Calculated properties

α-cristobalite SiO2(101) at a coverage of 4.9 Cl nm⁻², reaction Cl* + aniline → NHPh* + HCl, surface cell area 1.63 nm², p = 10 Pa | transition-state theory on ωB97M-V//r2SCAN+rVV10 (remark: r2SCAN+rVV10 missed its lab check on sticking probabilities) | k_B T² d ln k/dT for the reaction from the adsorbed state at 250 °C 1.03 eV | base-10 logarithm of the unimolecular rate constant from the adsorbed state in s⁻¹ at 250 °C 0.9 | common logarithm of the rate coefficient for the reverse process (per second) at 250 °C 2.4 | base-10 logarithm of the reactive sticking coefficient, 250 °C -11.9
amorphous Si3N4 with 4.3 NH2 and 4.3 NH per nm², reaction C2F3O2* + H2O → CF3COOH + OH* at a full inhibitor layer of CF3COOH (bound by CF3COOH + NH2* → C2O2F3* + NH3; 3.4 per nm²), 1.16 nm² cell, gas at 10 Pa | transition-state theory on ωB97M-V//r2SCAN+rVV10 (remark: r2SCAN+rVV10 missed its lab check on layers' densities and losses; a higher saddle may lie on the way; its edge-sharing tetrahedra may be unusually reactive; one patch of a glass that a learned potential made; the slab has a lower form) | k_B T² d ln k/dT for the reaction from the adsorbed state at 250 °C 0.75 eV | base-10 logarithm of the unimolecular rate constant from the adsorbed state in s⁻¹ at 250 °C 3.6 | common logarithm of the rate coefficient for the reverse process (per second) at 250 °C 2.3 | base-10 logarithm of the reactive sticking coefficient, 250 °C -7.0